binary-encounter-Bethe (BEB) theory on Hartree-Fock orbitals with an ωB97M-V threshold predicts that gaseous WF2Cl3 (name: trichlorodifluorotungsten) (remark: not checked against measurements; Hartree-Fock's electronic state may differ from DFT's) has an ionization rate constant Kiz for Maxwellian electrons at Te = 2 eV of 1.7e-16 m³/s, an ionization rate constant Kiz for Maxwellian electrons at Te = 3 eV of 1.7e-15 m³/s, an ionization rate constant Kiz for Maxwellian electrons at Te = 5 eV of 1.4e-14 m³/s and an ionization rate constant Kiz for Maxwellian electrons at Te = 10 eV of 8.3e-14 m³/s. binary-encounter-Bethe (BEB) theory on Hartree-Fock orbitals with an ωB97M-V threshold gives gaseous BrF (name: bromine monofluoride) (remark: not checked against measurements) an ionization rate constant Kiz for Maxwellian electrons at Te = 2 eV of 8.5e-17 m³/s, an ionization rate constant Kiz for Maxwellian electrons at Te = 3 eV of 8e-16 m³/s, an ionization rate constant Kiz for Maxwellian electrons at Te = 5 eV of 5.7e-15 m³/s and an ionization rate constant Kiz for Maxwellian electrons at Te = 10 eV of 3.1e-14 m³/s. binary-encounter-Bethe (BEB) theory on Hartree-Fock orbitals with an ωB97M-V threshold predicts that gaseous BMe2(SiCl3) (name: dimethyl(trichlorosilyl)borane) (remark: not checked against measurements) has an ionization rate constant Kiz for Maxwellian electrons at Te = 2 eV of 2.8e-16 m³/s, an ionization rate constant Kiz for Maxwellian electrons at Te = 3 eV of 2.8e-15 m³/s, an ionization rate constant Kiz for Maxwellian electrons at Te = 5 eV of 2.2e-14 m³/s and an ionization rate constant Kiz for Maxwellian electrons at Te = 10 eV of 1.2e-13 m³/s. binary-encounter-Bethe (BEB) theory on Hartree-Fock orbitals with an ωB97M-V threshold predicts that gaseous GeMe3(OiPr) (name: isopropoxytrimethylgermane) (remark: not checked against measurements) has an ionization rate constant Kiz for Maxwellian electrons at Te = 2 eV of 3.6e-16 m³/s, an ionization rate constant Kiz for Maxwellian electrons at Te = 3 eV of 3.2e-15 m³/s, an ionization rate constant Kiz for Maxwellian electrons at Te = 5 eV of 2.3e-14 m³/s and an ionization rate constant Kiz for Maxwellian electrons at Te = 10 eV of 1.3e-13 m³/s. binary-encounter-Bethe (BEB) theory on Hartree-Fock orbitals with an ωB97M-V threshold gives gaseous IrMeCl3 (name: trichloro(methyl)iridium) (remark: not checked against measurements; Hartree-Fock's electronic state may differ from DFT's) an ionization rate constant Kiz for Maxwellian electrons at Te = 2 eV of 2.5e-16 m³/s, an ionization rate constant Kiz for Maxwellian electrons at Te = 3 eV of 2.5e-15 m³/s, an ionization rate constant Kiz for Maxwellian electrons at Te = 5 eV of 1.9e-14 m³/s and an ionization rate constant Kiz for Maxwellian electrons at Te = 10 eV of 1.1e-13 m³/s. binary-encounter-Bethe (BEB) theory on Hartree-Fock orbitals with an ωB97M-V threshold predicts that gaseous IrH(CO)4 (name: tetracarbonylhydridoiridium) (remark: not checked against measurements; Hartree-Fock's electronic state may differ from DFT's) has an ionization rate constant Kiz for Maxwellian electrons at Te = 2 eV of 4e-16 m³/s, an ionization rate constant Kiz for Maxwellian electrons at Te = 3 eV of 2.8e-15 m³/s, an ionization rate constant Kiz for Maxwellian electrons at Te = 5 eV of 1.7e-14 m³/s and an ionization rate constant Kiz for Maxwellian electrons at Te = 10 eV of 9.1e-14 m³/s. binary-encounter-Bethe (BEB) theory on Hartree-Fock orbitals with an ωB97M-V threshold predicts that gaseous AlMe(NMe3) (name: methyl(trimethylamine)aluminium) (remark: not checked against measurements) has an ionization rate constant Kiz for Maxwellian electrons at Te = 2 eV of 2.5e-15 m³/s, an ionization rate constant Kiz for Maxwellian electrons at Te = 3 eV of 1e-14 m³/s, an ionization rate constant Kiz for Maxwellian electrons at Te = 5 eV of 4.1e-14 m³/s and an ionization rate constant Kiz for Maxwellian electrons at Te = 10 eV of 1.5e-13 m³/s. binary-encounter-Bethe (BEB) theory on Hartree-Fock orbitals with an ωB97M-V threshold gives gaseous ZrCpMe3 (name: (cyclopentadienyl)trimethylzirconium) (remark: not checked against measurements; Hartree-Fock's electronic state may differ from DFT's) an ionization rate constant Kiz for Maxwellian electrons at Te = 2 eV of 8.3e-16 m³/s, an ionization rate constant Kiz for Maxwellian electrons at Te = 3 eV of 6e-15 m³/s, an ionization rate constant Kiz for Maxwellian electrons at Te = 5 eV of 3.6e-14 m³/s and an ionization rate constant Kiz for Maxwellian electrons at Te = 10 eV of 1.8e-13 m³/s. binary-encounter-Bethe (BEB) theory on Hartree-Fock orbitals with an ωB97M-V threshold predicts that gaseous SiH3(tBu) (name: (tert-butyl)silane) (remark: not checked against measurements) has an ionization rate constant Kiz for Maxwellian electrons at Te = 2 eV of 2.4e-16 m³/s, an ionization rate constant Kiz for Maxwellian electrons at Te = 3 eV of 2.3e-15 m³/s, an ionization rate constant Kiz for Maxwellian electrons at Te = 5 eV of 1.7e-14 m³/s and an ionization rate constant Kiz for Maxwellian electrons at Te = 10 eV of 9.8e-14 m³/s. binary-encounter-Bethe (BEB) theory on Hartree-Fock orbitals with an ωB97M-V threshold predicts that gaseous BeH2 (name: beryllium dihydride) (remark: not checked against measurements) has an ionization rate constant Kiz for Maxwellian electrons at Te = 2 eV of 6.5e-17 m³/s, an ionization rate constant Kiz for Maxwellian electrons at Te = 3 eV of 6.6e-16 m³/s, an ionization rate constant Kiz for Maxwellian electrons at Te = 5 eV of 4.8e-15 m³/s and an ionization rate constant Kiz for Maxwellian electrons at Te = 10 eV of 2.4e-14 m³/s. binary-encounter-Bethe (BEB) theory on Hartree-Fock orbitals with an ωB97M-V threshold predicts that gaseous Hf(CF3)(OMe)3 (name: trimethoxo(trifluoromethyl)hafnium) (remark: not checked against measurements; Hartree-Fock's electronic state may differ from DFT's) has an ionization rate constant Kiz for Maxwellian electrons at Te = 2 eV of 1.8e-16 m³/s, an ionization rate constant Kiz for Maxwellian electrons at Te = 3 eV of 1.9e-15 m³/s, an ionization rate constant Kiz for Maxwellian electrons at Te = 5 eV of 1.6e-14 m³/s and an ionization rate constant Kiz for Maxwellian electrons at Te = 10 eV of 1e-13 m³/s. binary-encounter-Bethe (BEB) theory on Hartree-Fock orbitals with an ωB97M-V threshold predicts that gaseous RuBr2(CO)4 (name: dibromotetracarbonylruthenium) (remark: not checked against measurements; Hartree-Fock's electronic state may differ from DFT's) has an ionization rate constant Kiz for Maxwellian electrons at Te = 2 eV of 6.9e-16 m³/s, an ionization rate constant Kiz for Maxwellian electrons at Te = 3 eV of 5.1e-15 m³/s, an ionization rate constant Kiz for Maxwellian electrons at Te = 5 eV of 3e-14 m³/s and an ionization rate constant Kiz for Maxwellian electrons at Te = 10 eV of 1.5e-13 m³/s. binary-encounter-Bethe (BEB) theory on Hartree-Fock orbitals with an ωB97M-V threshold gives gaseous BFBr (name: bromofluoroboron) (remark: not checked against measurements) an ionization rate constant Kiz for Maxwellian electrons at Te = 2 eV of 1.8e-16 m³/s, an ionization rate constant Kiz for Maxwellian electrons at Te = 3 eV of 1.4e-15 m³/s, an ionization rate constant Kiz for Maxwellian electrons at Te = 5 eV of 8.9e-15 m³/s and an ionization rate constant Kiz for Maxwellian electrons at Te = 10 eV of 4.5e-14 m³/s. binary-encounter-Bethe (BEB) theory on Hartree-Fock orbitals with an ωB97M-V threshold gives gaseous Mo(NtBu)2Me (name: bis(tert-butylimido)(methyl)molybdenum) (remark: not checked against measurements; Hartree-Fock's electronic state may differ from DFT's) an ionization rate constant Kiz for Maxwellian electrons at Te = 2 eV of 9.3e-16 m³/s, an ionization rate constant Kiz for Maxwellian electrons at Te = 3 eV of 6.5e-15 m³/s, an ionization rate constant Kiz for Maxwellian electrons at Te = 5 eV of 4.1e-14 m³/s and an ionization rate constant Kiz for Maxwellian electrons at Te = 10 eV of 2.1e-13 m³/s. binary-encounter-Bethe (BEB) theory on Hartree-Fock orbitals with an ωB97M-V threshold gives gaseous ReOF (name: fluorooxorhenium) (remark: not checked against measurements; Hartree-Fock's electronic state may differ from DFT's) an ionization rate constant Kiz for Maxwellian electrons at Te = 2 eV of 1.6e-16 m³/s, an ionization rate constant Kiz for Maxwellian electrons at Te = 3 eV of 1.3e-15 m³/s, an ionization rate constant Kiz for Maxwellian electrons at Te = 5 eV of 8.1e-15 m³/s and an ionization rate constant Kiz for Maxwellian electrons at Te = 10 eV of 4.3e-14 m³/s. binary-encounter-Bethe (BEB) theory on Hartree-Fock orbitals with an ωB97M-V threshold gives gaseous BF3(NHMe2) (name: (dimethylamine)trifluoroboron) (remark: not checked against measurements; its ionization threshold is unsure) an ionization rate constant Kiz for Maxwellian electrons at Te = 2 eV of 4e-17 m³/s, an ionization rate constant Kiz for Maxwellian electrons at Te = 3 eV of 5.8e-16 m³/s, an ionization rate constant Kiz for Maxwellian electrons at Te = 5 eV of 6.3e-15 m³/s and an ionization rate constant Kiz for Maxwellian electrons at Te = 10 eV of 4.9e-14 m³/s.